Simulation summary

[r2SCAN+rVV10] CoCp2 adsorbed on bare bixbyite In2O3(111), adsorbed as the whole molecule, 0.56 per square nanometre (remark: a self-trapped state could be lower; the gap nearly closes, so it's sensitive to the cell and method): non-local van der Waals contribution to the adsorption energy = -0.42 eV